Calculated properties

formula & symmetry & functional & result \\
\hline
BeV2O6 & C2/c & DFT-r2SCAN & electron occupation of the 3d subshell per vanadium atom 2.9; centroid of the occupied V 3d PDOS (E_VBM = 0) -3.26 eV; electron occupation of the 2p subshell per oxygen atom 4.8; centroid of the occupied O 2p PDOS (E_VBM = 0) -2.25 eV \\
Zn2(BO3)(OH) & P21, no. 4 & DFT-r2SCAN & electron occupation of the 3d subshell per zinc atom 9.9; centroid of the occupied Zn 3d PDOS (E_VBM = 0) -3.96 eV; electron occupation of the 1s subshell per hydrogen atom 0.3; centroid of the occupied H 1s PDOS (E_VBM = 0) -5.84 eV; electron occupation of the 2p subshell per boron atom 1.0; centroid of the occupied B 2p PDOS (E_VBM = 0) -4.51 eV \\
Bi2FeGaO6 & P21/c & r2SCAN+U & electron occupation of the 6s subshell per bismuth atom 1.8; centroid of the occupied Bi 6s PDOS (E_VBM = 0) -8.45 eV; electron occupation of the 6p subshell per bismuth atom 1.3; centroid of the occupied Bi 6p PDOS (E_VBM = 0) -4.01 eV; electron occupation of the 3d subshell per iron atom 5.7; centroid of the occupied Fe 3d PDOS (E_VBM = 0) -6.06 eV \\
Ac6CdGe2S14 & P3, no. 143 & r2SCAN+rVV10 & electron occupation of the 4d subshell per cadmium atom 10; centroid of the occupied Cd 4d PDOS (E_VBM = 0) -7.59 eV; electron occupation of the 6d subshell per actinium atom 1.8; electron occupation of the 5f subshell per actinium atom 0.5; centroid of the occupied Ac 5f PDOS (E_VBM = 0) -2.58 eV; electron occupation of the 4s subshell per germanium atom 1.2 \\
Ag5ICl8 & I-4m2, no. 119 & r2SCAN+rVV10 & electron occupation of the 4d subshell per silver atom 9.8; centroid of the occupied Ag 4d PDOS (E_VBM = 0) -2.40 eV; electron occupation of the 5p subshell per iodine atom 4.1; electron occupation of the 3p subshell per chlorine atom 5.5; centroid of the occupied Cl 3p PDOS (E_VBM = 0) -2.97 eV \\
CsZnGaF6 & Imma, no. 74 & DFT-r2SCAN & electron occupation of the 5p subshell per cesium atom 6.0; centroid of the occupied Cs 5p PDOS (E_VBM = 0) -5.80 eV; electron occupation of the 3d subshell per zinc atom 10; centroid of the occupied Zn 3d PDOS (E_VBM = 0) -2.96 eV; electron occupation of the 4s subshell per gallium atom 0.4; centroid of the occupied Ga 4s PDOS (E_VBM = 0) -6.72 eV \\
CeZr2GeO8 & I-42m, no. 121 & DFT-r2SCAN & electron occupation of the 5d subshell per cerium atom 1.4; centroid of the occupied Ce 5d PDOS (E_VBM = 0) -3.16 eV; electron occupation of the 4f subshell per cerium atom 0.8; centroid of the occupied Ce 4f PDOS (E_VBM = 0) -1.61 eV; electron occupation of the 4d subshell per zirconium atom 1.7; centroid of the occupied Zr 4d PDOS (E_VBM = 0) -3.01 eV \\
Rh2CoSb & I4/mmm, no. 139 & DFT-r2SCAN & electron occupation of the 4d subshell per rhodium atom 8.5; occupied Rh 4d band center relative to the Fermi level -2.83 eV; electron occupation of the 3d subshell per cobalt atom 7.7; occupied Co 3d band center relative to the Fermi level -2.34 eV; electron occupation of the 5s subshell per antimony atom 1.5; occupied Sb 5s band center relative to the Fermi level -11.05 eV \\
KPuSnCl6 & P42nm, no. 102 & r2SCAN+U & electron occupation of the 3p subshell per potassium atom 6.0; centroid of the occupied K 3p PDOS (E_VBM = 0) -12.50 eV; electron occupation of the 6d subshell per plutonium atom 1.7; electron occupation of the 5f subshell per plutonium atom 5.2; centroid of the occupied Pu 5f PDOS (E_VBM = 0) -0.59 eV; electron occupation of the 5s subshell per tin atom 1.9 \\
Y4SnGeN2 & P-6m2 & DFT-r2SCAN & electron occupation of the 4s subshell per germanium atom 1.5; occupied Ge 4s band center relative to the Fermi level -8.25 eV; electron occupation of the 4p subshell per germanium atom 2.9; occupied Ge 4p band center relative to the Fermi level -2.06 eV; electron occupation of the 2p subshell per nitrogen atom 4.1; occupied N 2p band center relative to the Fermi level -3.74 eV \\
K2Mg3H8 & C2/m, no. 12 & DFT-r2SCAN & electron occupation of the 3p subshell per potassium atom 6.0; centroid of the occupied K 3p PDOS (E_VBM = 0) -12.58 eV; electron occupation of the 1s subshell per hydrogen atom 1.7; centroid of the occupied H 1s PDOS (E_VBM = 0) -1.39 eV \\
Ra2NiNpO6 & Fm-3m, no. 225 & r2SCAN+U & electron occupation of the 3d subshell per nickel atom 8.2; centroid of the occupied Ni 3d PDOS (E_VBM = 0) -2.83 eV; electron occupation of the 6d subshell per neptunium atom 1.8; centroid of the occupied Np 6d PDOS (E_VBM = 0) -3.33 eV; electron occupation of the 5f subshell per neptunium atom 3.6; centroid of the occupied Np 5f PDOS (E_VBM = 0) -1.52 eV \\
C10H11Cl5N2Re & P21/m & r2SCAN+rVV10 & electron occupation of the 2p subshell per carbon atom 2.7; centroid of the occupied C 2p PDOS (E_VBM = 0) -5.32 eV; electron occupation of the 3p subshell per chlorine atom 5.5; centroid of the occupied Cl 3p PDOS (E_VBM = 0) -2.55 eV \\
Ti4Pt5Al & P4/mmm, no. 123 & DFT-r2SCAN & electron occupation of the 3d subshell per titanium atom 2.8; occupied Ti 3d band center relative to the Fermi level -2.49 eV; electron occupation of the 5d subshell per platinum atom 8.9; occupied Pt 5d band center relative to the Fermi level -4.24 eV; electron occupation of the 3p subshell per aluminum atom 2.3; occupied Al 3p band center relative to the Fermi level -4.48 eV \\
La7Pt4Au & Cm, no. 8 & DFT-r2SCAN & electron occupation of the 5d subshell per gold atom 9.5; occupied Au 5d band center relative to the Fermi level -5.33 eV \\
RbMnInI4 & P21/m, no. 11 & r2SCAN+U+rVV10 & electron occupation of the 5p subshell per indium atom 0.9; electron occupation of the 5p subshell per iodine atom 5.5; centroid of the occupied I 5p PDOS (E_VBM = 0) -1.62 eV \\